DFT (r2SCAN) gives Pd on Sc's site in ScAl (Pm-3m) (rich limits set by the pure elements or spontaneous vacancies, ignoring other compounds) (remark: not checked against measurements; may not be converged with the cell's size) a solution energy of Pd under Sc-rich conditions, relative to bulk Pd of -0.46 eV and a solution energy of Pd under Al-rich conditions, relative to bulk Pd of -1.45 eV. HSE06 on r2SCAN geometries predicts that an O atom (bonded to 3 In and 1 Ga at 2.07 to 2.19 Å) in a-InGaZnO (In:Ga:Zn = 1:2:1) (defect-free, quenched sample 7) (remark: such values missed their lab check; a learned potential made the glass) has a C_Q(¹⁷O) of 2.37 MHz. hybrid DFT (HSE06) predicts that a near-interface O interstitial at Al2O3 on GaN(0001) (3.2 Å into the GaN from interface 1, the Ga face, (0001), of GaN against Al2O3, bonded to 4 Ga at charge +2, bonded to 2 Ga + 1 N at charge 0) (remark: one site in one model; shallow levels aren't counted; includes a wider rearrangement of the stack; the defect moves or rebonds away from this site) has an equilibrium trap charge state with the Fermi level at E_v of GaN of 2 e and a stable charge state at the CBM of GaN of 0.00 e. r2SCAN+rVV10 with PBEsol's Born charges and ε∞ gives Ca5Hf4O13 (#36) (remark: not checked against measurements) a static relative permittivity (at 0 K) of 22.4.